Compound & Case & Method & Remark & ΔEB(Si 2p) relative to the mean EB inside the 4H-SiC without the defect [eV] & Silicon 2p chemical shift excluding final-state screening, referred to the average photoemission line inside the defect-free SiC (4H polytype) [eV] & Si 2p binding energy shift due to final-state effects, relative to the average inside the 4H-SiC with the defect absent [eV] \\
\hline
4H-SiC with SiO2 films on its polar faces & Si atom (bonded to 3 C at 1.83 to 1.88 Å and 1 N at 1.90 Å; bonded to the added N; 1.0 Å into the 4H-SiC from the interface at the Si face (0001) of 4H-SiC) at a C dangling bond (backed by three Si, a C adatom over a second-layer C) with N in place of the C (charge +2; 0.1 Å into the 4H-SiC from the interface at the Si face (0001) of 4H-SiC) in a stack & PBEsol ΔSCF on HSE06 geometries & atoms' shifts narrowly missed their lab check; one small model of the interface; a final state kept from drawing electrons into an empty level; the frozen core made Si's shifts 12% too large in test molecules & 1.98 & 2.05 & -0.07 \\